At the DFT (LDA) level, LaTaSbO6 (space group P312) (on the lattice of LaRuSbO6) shows a calculated band gap of 0.00 eV.
According to DFT-HSE06, BAlAs2 (space group P3m1) has a calculated band gap of 0.72 eV.
According to DFT-HSE06, BaTiPb2O6 (space group P4mm) has a calculated band gap of 1.41 eV.
According to DFT-r2SCAN, TaSnSe2 (space group P63/mmc) has a calculated band gap of 0.00 eV.
According to DFT-PBEsol, Mn2Co21B6 (space group Fm-3m) (+1.5% biaxial strain in the (001) plane, other dimensions held) has a calculated band gap of 0.00 eV.
At the DFT-HSE06 level, AgSnTlS3 (space group Cmcm) shows a calculated band gap of 0.98 eV.
According to DFT-PBEsol, Si2CN4 (space group Aea2) (-1% uniaxial strain along [010]) has a calculated band gap of 4.26 eV.
At the HSEsol level, Ta2GaC (space group P63/mmc) (at 15 GPa) shows a calculated band gap of 0.00 eV.
At the HSEsol level, Sc2Ge2Te7 (space group C2/m) shows a calculated band gap of 0.00 eV.
At the DFT-PBEsol level, NbTa (space group Cmmm) (on the lattice of NbMo) shows a calculated band gap of 0.00 eV.
According to DFT (LDA), Bi5SbS4Te5 (space group P3m1) (+1% biaxial strain in the (0001) plane) has a calculated band gap of 0.18 eV.
At the r²SCAN+rVV10 level, VMo2NbO8 (space group P2/m) shows a calculated band gap of 0.00 eV.
According to BLYP+D3, C10H12O8 (space group P-1) has a calculated band gap of 3.03 eV.
At the DFT-HSE06 level, CaV2O6 (space group C2/m) (+2.4% biaxial strain in the (001) plane, other dimensions held) shows a calculated band gap of 4.52 eV.
According to DFT-HSE06, InTlF6 (space group R-3) has a calculated band gap of 4.66 eV.
Experimentally, unstrained ZnTiO3 (R-3) has a band gap of 3.1 eV. According to revTPSS, ilmenite-type ZnTiO3 (space group R-3) (-0.5% uniaxial strain along [0001]) has a calculated band gap of 3.28 eV.
According to DFT-PBEsol, Y2Pt3Pd3 (space group Pmmm) (+1% biaxial strain in the (001) plane) has a calculated band gap of 0.00 eV.
According to HSEsol, Zr2Ni12Si7 (space group P-3) (-1.2% biaxial strain in the (11-20) plane) has a calculated band gap of 0.00 eV.
According to mBJ, MgInGaSiO6 (space group R3) has a calculated band gap of 5.03 eV.
According to r²SCAN+rVV10, TiSnPtSe6 (space group P312) (at 4 GPa) has a calculated band gap of 0.00 eV.
When Sr2Ta2O7 (Cmcm) is measured, the band gap is 4.6 eV (powder). At the M06-SX level, Sr2Ta2O7 (space group Cmc21) shows a calculated band gap of 4.99 eV.
According to r²SCAN+D3(BJ), CI4 (space group C2/c) has a calculated band gap of 1.19 eV.
At the DFT-HSE06 level, Co3Cu5 (space group P4/mmm) shows a calculated band gap of 0.00 eV.
At the DFT-PBEsol level, LaCeMn2Al6 (space group Fm-3m) shows a calculated band gap of 0.00 eV.
According to N12-SX, Ca2Ir4InSi3 (space group P-4m2) has a calculated band gap of 0.00 eV.
According to DD-RSH-CAM, MgGa2SnN4 (space group Pmm2) (-2.4% uniaxial strain along [010]) has a calculated band gap of 1.91 eV.
According to DFT-PBEsol, CrPt9Ag2 (space group P4/mmm) has a calculated band gap of 0.00 eV.
According to HISS, Sc2Pt9Ga (space group P4/mmm) has a calculated band gap of 0.00 eV.
According to DFT-PBEsol, Cu9InSn2 (space group P-6m2) has a calculated band gap of 0.00 eV.
At the DFT-HSE06 level, FePbTeO6 (space group P312) shows a calculated band gap of 1.81 eV.
At the DFT-HSE06 level, LiZrPdIn (space group P4/nmm) shows a calculated band gap of 0.00 eV.
At the TPSSh level, Cd5Hg3S8 (space group P3m1) (P3m1 order with 25% unlike pairs) shows a calculated band gap of 1.08 eV.